DFT results

| formula | symmetry | theory | energy of the lowest competing structure found in a search relative to this crystal (both relaxed with a machine-learning potential, not DFT) [meV per atom] |
|---|---|---|---|
| Mn4Co3Al | Im-3m | a learned potential | -29 |